When V6O7F5 (C2) is calculated with PET-OMat-S (machine-learned potential), the energy difference ΔE with respect to the Amm2 arrangement having 62% dissimilar-atom pairs is -27.58 meV/atom.